Calculated properties

[LDA] V2O2Se (I41md), at 3 GPa: density of states within about 0.2 eV of the Fermi level = 0.844 states/eV per atom, spin polarisation near the Fermi level = 8.94 %, largest spin moment on one atom = 0.737 μB
[r²SCAN] monoclinic wolframite ScNbO₄, +1% equibiaxial strain in (001): longest distance from O to its first shell of neighbours = 2.222 Å, strain normal to the (001) plane = -0.848 %
[PET-OMat-S (machine-learned potential)] orthorhombic Ti₂RhGa (Pmmm): formation energy = -0.59 eV/atom
[PBE] orthorhombic WTaAl₄ (Imma): density of states within about 0.4 eV of the Fermi level = 0.561 states/eV per atom
[MACE-MPA-0 (machine-learned potential)] orthorhombic InLi₇O₄ (Pmmm): shear modulus (Hill average) = 27.55 GPa, Young's modulus (Hill average) = 71.03 GPa
[vdW-DF-cx] SrLaGaO4 (I4mm), +1.5% biaxial strain in the (110) plane: electron effective mass = 0.77 m_e
[PBEsol+D3(BJ)] Bi3Sb (R3m), +0.5% biaxial strain in the (0001) plane: energy relative to the unstrained cell = 0.454 meV/atom, mean in-plane stress, positive in tension = 0.429 GPa
[PBE] cubic BaSnO₃ (Pm-3m): lowest optical phonon at the zone centre (negative if imaginary) = 119.7 cm⁻¹
[PBE] rhombohedral Pt₄GeSi₃ (R3m): density of states within about 0.2 eV of the Fermi level = 0.215 states/eV per atom
[PBE] SrCaH4 (Pmn21): electron effective mass = 0.89 m_e
[EAM (force field)] orthorhombic CoPt₂Cu (Pmmm) (remark: without LO-TO splitting): highest zone-center phonon = 243 cm-1
[PBE] TiSi3O8 (C2): formation energy = -2.72 eV/atom
[PBE+D3(BJ)] trigonal InGa₂Al₃N₆ (P3m1), uniaxial strain ε = -3% along [0001]: computed band gap = 1.46 eV
[revTPSS] rhombohedral Al₂O₃ (R3m), +1.5% equibiaxial strain in (0001): energy relative to the unstrained cell = 6.520 meV/atom, mean in-plane stress, positive in tension = 7.724 GPa
[LDA] β-InSe, pressure: 2 GPa: volume = 26.6 Å³/atom
[PET-OMat-S (machine-learned potential)] orthorhombic InBAsSb (Pmm2) (remark: without LO-TO splitting): highest zone-center phonon = 647 cm-1